Li3Al2 in R-3m, (11-20)-plane biaxial strain: +2.4% / r²SCAN / electronic DOS in a window of about ±0.2 eV centered on the Fermi energy 0.185 states/eV per atom / strain energy 5.018 meV per atom / mean biaxial stress (tension positive) 2.285 GPa
In4PAs3 in I-42m / GFN1-xTB (tight binding) / VRH shear modulus G 16.26 GPa / VRH Young's modulus 44.47 GPa / C11 70.64 GPa / C12 48.84 GPa / C13 48.90 GPa / C33 70.29 GPa